At the r²SCAN+rVV10 level, a surface Mo atom (bonded to 10 Mo, and to Ta of the adsorbate; 0.1 Å above the adsorbate-free surface's top heavy atom) beside reacted Ta(NMe2)5 (split into C8H24N4Ta (on Mo) and C2H6N (on Mo)) on clean Mo(110) surface (coverage 0.89 per nm²) (remark: other products may be lower) shows a minimum bond distance r_min(Mo–Mo) of 2.61 Å, a maximum bond distance r_max(Mo–Mo) of 3.13 Å and a d(Mo–Ta_ads) of 2.87 Å.